Computed values

With ωB97M-V//r2SCAN+rVV10, we obtain for the reaction Zn* + F* + HCOOH(g) → Zn(HCOO)* + HF(g) at a top Zn atom (originally bonded to 5 F) on ZnF₂(110) surface (in-plane supercell area: 1.65 nm2) (remark: not checked against measurements) a reaction energy of ligand uptake of -0.62 eV.
With HISS, we obtain for the F_O defect in a-In-Ga-Zn-O with a cation ratio of In:Ga:Zn = 2:1:1 (O site originally coordinated by two Ga (1.83, 1.88 Å) and one In (2.12 Å), Fermi level at the CBM, referenced to ½F₂ and ½O₂) (remark: a learned potential made the glass; not checked against measurements; one site in one model) a formation energy in charge state +1 of 0.04 eV and a formation energy in charge state -1 of 1.21 eV.
Calculations on interstitial F (Fᵢ) in monoclinic O₂Zr [P2₁/c] (overall spin moment 2 μB when the defect charge is +1, 1 μB when it is 0, metastable arrangement when it is 0) with HISS (remark: the same atoms are lower as another defect; such values missed their lab check) yield a vertical emission energy for radiative capture of an electron by the defect in charge state +1 of 3.23 eV.
With r2SCAN+rVV10, we obtain for the etch step *WF4 + *F → WF5(g) (the W is an adatom, and takes F from the terrace) on W(110) with its terrace covered by 8.0 F per nm² (in-plane supercell area: 1.13 nm2) (remark: the open-shell product is less sure) a zero-point contribution to ΔE_rxn to the separated products of -0.04 eV.
Calculations on the reaction Ni(dmap)* → Ni(CH3N(CH3)CHCH(CH3)O)* + H* on Si-terminated NiSi2(111) (dmap: 1-dimethylamino-2-propoxide) with harmonic transition-state theory on optB88-vdW//rev-vdW-DF2 (remark: the same calculation in rev-vdW-DF2 missed its lab check on barriers; the barrier may be too low, as DFT didn't follow the whole path) yield a log10 k_fwd (s⁻¹) at 200 °C of -5.0, a log10 k_fwd (s⁻¹) at 300 °C of -1.7, a log10 k_fwd (s⁻¹) at 400 °C of 0.6 and a log10 of the backward rate constant in site⁻¹ s⁻¹ at 300 °C and unit coverages of 1.6.
With scalar-relativistic Hartree-Fock, we obtain for a free pair of neutral chromium and zinc atoms (lowest state found, impact parameter b = 0, vs. Ecm) (remark: not checked against measurements) a classical turning point at 1000 eV of 0.525 angstrom and a classical turning point at 3000 eV of 0.3701 angstrom.
With r2SCAN+rVV10, we obtain for one N2 molecule in hydrogenated a-SiC containing 42 atom % H (Si₄₀C₄₄H₆₀ supercell) (energetically preferred site in one glass model, centered 2.27 Å from the nearest atom of the unperturbed network, closest approach N–H at 2.29 Å) (remark: not checked against measurements; the glass is a bond-switching model) a solution energy (relative to the free gas, negative if bound) of 0.03 eV and an E_sol(with ZPE) − E_sol(without ZPE) of 0.04 eV.
With r2SCAN molecular dynamics, we obtain for one impact of a neutral 5 eV Ar atom on graphite (0001) substrate (target at 0 K, bombarded at 45° to the normal, line of incidence 2.00 and 1.01 Å from two C atoms in the top surface plane, depth zero at the highest host atom, negative on the vacuum side) (remark: the total energy wasn't well conserved; one trajectory, not a mean) a potential energy change ΔV at 80.6 fs along the trajectory of 1.57 eV, a potential energy change ΔV at 98.8 fs along the trajectory of 1.24 eV, a potential energy change ΔV at 117 fs along the trajectory of 1.29 eV, a potential energy change ΔV at 135.2 fs along the trajectory of 1.27 eV, a potential energy change ΔV at 153.3 fs along the trajectory of 1.08 eV and a potential energy change ΔV at 194.9 fs along the trajectory of 0.44 eV.
With ωB97M-V without VV10//ωB97X-D3(BJ), we obtain for gaseous SiEt(NMe2) (name: (dimethylamido)(ethyl)silicon) a permanent electric dipole moment of 2.01 D.
Calculations on PF₃/Mo(110) (periodic surface cell of 1.12 square nanometres) with rev-vdW-DF2 yield an average binding energy per adsorbate at 6.2 per nm², with negative meaning bound of -1.24 eV.
Calculations on the gas-phase reaction AsCl2(NiPr2) → AsCl2 + NiPr2 with PBE0-D3(BJ) yield a r(As-N), leaving ligand, reactant geometry of 1.787 angstrom, an overall Wiberg-Mayer bond order between the leaving ligand and the rest of the complex of 1.04, a relaxed force constant of the bond that breaks of 385 N/m, a Bader charge of the leaving ligand in the reactant of -0.40 e and an electronic dissociation energy to frozen fragments of 274 kJ/mol.
With PBE0-D3(BJ)//ωB97X-D3(BJ), we obtain for the gas-phase dissociative ionization e⁻ + AcOMe → CH3OCO⁺ + CH3 + 2 e⁻ (parent molecule: methyl acetate) a reaction threshold energy from thermochemistry at 0 K of 11.41 eV.
Calculations on the reaction cyclo[C(C(CH2)(CH3))CHCHC(CH3)CHCH]* + O* → cyclo[C(C(CH)(CH3))CHCHC(CH3)CHCH]* + OH* on Ru(10-11) with RPBE//rev-vdW-DF2 yield a ΔE‡ from the separately adsorbed reactants of 1.41 eV.
With scalar-relativistic r2SCAN, we obtain for an isolated pair of neutral Ni and Y atoms (lowest electronic state found, relative to the separate atoms) (remark: not checked against measurements) an interaction energy ΔE_int at 1.2 Å of 36.43 eV, an interaction energy ΔE_int at 1.3 Å of 20.84 eV, an interaction energy ΔE_int at 1.4 Å of 11.25 eV, an interaction energy ΔE_int at 1.5 Å of 5.398 eV, an interaction energy ΔE_int at 1.6 Å of 1.799 eV and an interaction energy ΔE_int at 1.8 Å of -1.633 eV.
With r2SCAN, we obtain for an O atom (bonded to 2 In and 2 Zn; 3.82 Å from the defect) at an O vacancy holding one H (charge +1; as H on metal; the missing O was bonded to 1 In and 3 Zn; nearest metals Zn at 1.7 Å, In at 2.2 Å, Zn at 2.4 Å, Zn at 2.5 Å and In at 3.3 Å) in non-crystalline In-Zn oxide of metal composition In:Zn = 1:1 (remark: such values missed their lab check; a learned potential made the glass) a ¹⁷O C_Q of 3.45 MHz and a ηQ of 0.82.
Calculations on the F_O defect in a-In-Ga-Zn-O with a cation ratio of In:Ga:Zn = 1:3:6 (at the oxygen site bound to gallium at 1.82 and 1.90 Å and to zinc at 2.02 Å before defect formation) with HSE06 (remark: a learned potential made the glass; not checked against measurements; one site in one model) yield an incorporation energy of ½F₂ into the O vacancy (initial charge 0, final charge +1, Fermi energy at the CBM, negative if exothermic) of -4.14 eV and an incorporation energy of ½F₂ into the O vacancy (initial charge +2, final charge +1, Fermi energy at the CBM, negative if exothermic) of -4.77 eV.
Calculations on a freestanding [010]-oriented nanowire, 0.56 nm in diameter, of SiTi [Pnma] (wire stoichiometry Ti₃Si₃, 6 atoms in the 1D unit cell, temperature 300 K, axial current flow) with RPBE on rescaled r2SCAN geometries (remark: not checked against measurements) yield a ballistic-limit conductance (chemical potential shift Δμ = -0.2 eV) of 1.94 G₀, a ballistic-limit conductance (chemical potential shift Δμ = -0.1 eV) of 1.56 G₀, a ballistic-limit conductance (chemical potential shift Δμ = +0.1 eV) of 1.13 G₀ and a ballistic-limit conductance (chemical potential shift Δμ = +0.2 eV) of 1.51 G₀.
Calculations on a Ga atom (bonded to 4 O; 3.68 Å from the defect) at an O vacancy (charge +2; the missing O was bonded to 3 In; nearest metals In at 2.5 Å, In at 2.5 Å, In at 2.5 Å, In at 3.3 Å and Zn at 3.4 Å) in a-In–Ga–Zn–O with cation ratio In:Ga:Zn = 2:1:2 with LAK on r2SCAN geometries (remark: such values missed their lab check; a learned potential made the glass; includes a lasting rearrangement of the glass) yield a nuclear quadrupole coupling constant C_Q of ⁷¹Ga of -17.5 MHz.
With r2SCAN, we obtain for heazlewoodite (Ni₃S₂) (structure optimized with r2SCAN) an areal ballistic conductance for transport normal to the (0001) plane of 0.389 ×10¹⁵ S/m², an areal ballistic conductance for transport normal to the (10-10) plane of 0.398 ×10¹⁵ S/m², an areal ballistic conductance for transport normal to the (11-20) plane of 0.400 ×10¹⁵ S/m² and an areal ballistic conductance for transport normal to the (10-11) plane of 0.414 ×10¹⁵ S/m².
With HSE06-D3(BJ)//r2SCAN+rVV10, we obtain for the reaction EtOH → OEt* + H* (by O-H scission; EtOH = ethanol) on wurtzite CoO(0001) with 5.7 bridging OH per nm² (a model of cobalt's native oxide) (1.40 nm² cell) (remark: not checked against measurements) a reaction energy with the products still adsorbed, referenced to the separated reactants of -1.27 eV.
Calculations on H incorporated interstitially just under the mixed Ni–Si termination of NiSi(111) (axes b < a < c, the most weakly bound atom of an adsorbed layer of 10.4 H atoms/nm² (8 per cell), with the others left on the surface, most stable site up to 2.15 Å deep) with rev-vdW-DF2 yield a height of the hydrogen atom over the uppermost atoms of the pristine surface of -0.83 angstrom, a shortest d(H–Ni) of 1.62 angstrom, a r(H···H) to the closest other H in the layer of 2.23 angstrom and a q_Bader(H) of -0.23 e.
With scalar-relativistic r2SCAN, we obtain for a free pair of neutral helium and bismuth atoms (lowest unrestricted SCF solution located) a net number of unpaired electrons at 2.4 Å of 3, a net number of unpaired electrons at 2.6 Å of 3, a net number of unpaired electrons at 2.8 Å of 3, a net number of unpaired electrons at 3 Å of 3 and a net number of unpaired electrons at 3.25 Å of 3.
With r2SCAN with a full core hole, we obtain for an O atom (neighbours Zn at 1.85 Å (which has 4 O), Zn at 1.96 Å (4 O), In at 2.04 Å (5 O)) in low-density non-crystalline InGaZnO₄ (mass density 5.24 g/cm³) (defect-free quenched configuration #4, spectral broadening 1 eV, measured ZnO peak used as the energy calibration standard) (remark: such values missed their lab check; a learned potential made the glass) a X-ray absorption onset E_onset at the O K edge (0.25 Mb criterion) of 531.39 eV, a spectral centroid Ec of the oxygen K-edge absorption in the range 528 to 548 eV of 538.87 eV, a 1st peak energy in O K-XANES (of 3 peaks) of 534.5 eV, an O K-edge XAS peak position (peak 2 of 3) of 538.5 eV and an energy position of peak 3 of 3 in the O K-edge absorption spectrum of 544.2 eV.
Calculations on interstitial Ti (Tiᵢ) in c-AsB with HSE06 (remark: a lower state may be missing; less sure for a partly filled d or f shell; this method missed its lab check) yield a transition level ε(+/0) measured from the VBM of 1.30 eV, a transition level ε(+/0) measured down from the CBM of 0.53 eV, a transition level ε(0/-) measured from the VBM of 1.67 eV and a transition level ε(0/-) measured down from the CBM of 0.16 eV.
With r2SCAN+rVV10//rev-vdW-DF2, we obtain for COOH adsorbed on the Si-terminated (10-11) surface of hexagonal MoSi₂ (remark: the same calculation in rev-vdW-DF2 missed its lab check; the surface itself rearranges) a formation energy referenced to gas-phase H₂O, CH₄ and H₂ of 1.27 eV.
With r2SCAN, we obtain for wurtzite GaN with 2.08% Li and 4.17% Zr on the cation sublattice (unstressed, disorder represented by a single Ga₄₅Zr₂LiN₄₈ quasirandom cell) (remark: the same calculation in r2SCAN+rVV10 missed its lab check) an ε∞,⊥ of 5.51 and an out-of-plane optical dielectric constant (parallel to c) of 5.68.
With ωB97X-D3(BJ), we obtain for gaseous Hf(OtBu)4⁻ (doublet, anion of: tetrakis(tert-butoxo)hafnium) (remark: the ion is at best metastable) a zero point energy (ZPE) of 13.651 eV.
With HSE06 ΔSCF, we obtain for an N atom (bonded to 3 Ga at 1.97 to 2.02 Å and 1 Al at 2.04 Å; 2.6 Å from the defect's centre; 0.7 Å into the Al0.25Ga0.75N from the interface at the N face (000-1) of Al0.25Ga0.75N) at an O vacancy (charge +2; 1.1 Å into the amorphous Al2O3 from the interface at the N face (000-1) of Al0.25Ga0.75N) in a stack of Al2O3 on Al0.25Ga0.75N(0001) (remark: atoms' shifts narrowly missed their lab check; one small model of the interface; the glass has partly ordered; includes a wider rearrangement of the stack; not converged with the cell's size) a N 1s core-level shift relative to the same atom in the defect-free structure of 0.83 eV.
With LC-ωPBE-D3(BJ)/SMD//B3LYP-D4, we obtain for the aqueous cleavage of the Si-O bond of Si(OH)2-O in the ring Si(OH)2O(SiH2O)4 (a cluster model of SiO2) by HF2⁻ (3 further explicit waters, etchant at 1 mol/L, associative path) (remark: this method missed its lab check) a ΔG‡ at 25 °C (maximum rise in G from the reactants or any prior minimum) of 53.2 kJ/mol and a common logarithm of the transition-state theory (TST) rate per bond per second in 1 molar etchant at 25 °C of 3.5.
Calculations on anatase TiO₂ with 3 Ti replaced by Sc plus 1 Sc interstitial per 16 f.u. (lowest-energy configuration found, zero stress, space group P1) with r2SCAN+rVV10 (remark: not checked against measurements) yield an ECN of Sc of 5.7 and a Δr_max(O) from the ideal site of 0.26 angstrom.
With B2GP-PLYP-D3(BJ)//ωB97X-D3(BJ), we obtain for gaseous CuClBr (name: bromochlorocopper) (remark: not checked against measurements) an ionization energy (adiabatic, cation rearranged) of 9.41 eV.
With HSE06 on r2SCAN geometries, we obtain for an O atom (bonded to 1 In, 2 Ga and 1 Zn at 1.83 to 2.43 Å) in a-In–Ga–Zn–O with cation ratio In:Ga:Zn = 1:3:2 (non-defective cell, melt-quench realization 4) (remark: such values missed their lab check; a learned potential made the glass) a ¹⁷O C_Q of -3.15 MHz.